crystal & space group & case & theory & remark & highest optical phonon frequency at Γ [cm-1] \\
\hline
Au2 Mo3 & No. 139 & same cell size and shape as Ta$_3$Au$_2$ & DFT (PBEsol) & without LO-TO splitting & 244 \\